{"compound": "Os1 P1 Te1", "space_group": "P2_1/c", "method": "HSE06 hybrid DFT", "calculated bandgap [eV]": 1.58}
{"compound": "Au1 Mn3 N1", "space_group": "Pm-3m", "method": "r2SCAN meta-GGA", "remark": "the magnetic order is undecided", "energy advantage of parallel spin alignment over the best alternative arrangement [meV per magnetic atom]": 2}
{"compound": "Cl2 Si3 Th4", "space_group": "P-3m1", "method": "DFT (PBEsol)", "room-temperature resistivity [μΩ cm]": 68.8}
{"compound": "As1 Ba2 Co4 Ge3", "space_group": "Amm2", "method": "r2SCAN meta-GGA", "magnetization M [Bohr magnetons per atom]": 0.00}
{"compound": "SbSeI", "space_group": "Pnma", "method": "HSE06 hybrid DFT", "calculated lowest direct bandgap [eV]": 2.09}
{"compound": "Rh2O3(II)-type Fe2O3", "experiment": "Fe2O3 (R-3c): density = 5.12 g/cm³ (given as specific gravity)", "method": "r²SCAN+U", "ρ [g/cc]": 5.38}
{"compound": "PrCo2Ge2", "space_group": "I4/mmm", "system": "no spin", "method": "DFT (PBE)", "formation energy from the elements [eV/atom]": -0.57}
{"compound": "SnBi2", "space_group": "P-3m1", "method": "r2SCAN meta-GGA", "formation energy from the elements [eV/atom]": 0.04}